crystal  space group  functional  computed electronic band gap [eV]
RbAm(CO3)2  C2/c  HSE06  3.27
monoclinic CoFe2Se4  Cm  HSE06  0.00
monoclinic Cs2NbCl2F4  C2/m  HSE06  2.13
monoclinic Ca2PdGe  P21/m  HSE06  0.00